Simulation summary

P (space group Pa-3), at 4.5 GPa; r²SCAN+D3(BJ); calculated density 3.795 g/cm^3; avg. NN distance r$_{NN}$ 2.384 Å; minimum distance from P to its nearest neighbors 2.384 Å; maximum first-shell bond length around phosphorus 2.384 Å; change in cell volume -61.29 % [lab value: P (molecular P4) at ambient pressure: density 1.82 g/cm³]
HfIr$_6$V (space group Fm$\bar{3}$m); SevenNet-0 (machine-learned potential) (remark: without LO-TO splitting); ω$_{max}$(Γ) 157 cm-1
Ca$_2$Cu$_2$O$_2$S$_2$Zn (space group I4/mmm), -3% biaxial strain in the (100) plane; r2SCAN; direction-averaged hole mass m$_h$ (harmonic mean) 0.701 m_e; E(ε) − E(0) 15.31 meV per atom; average in-plane stress (tensile positive) -5.786 GPa
FeCuO3 (space group R-3); PBEsol; lowest zone-center optical phonon frequency (negative if imaginary) 135.4 cm-1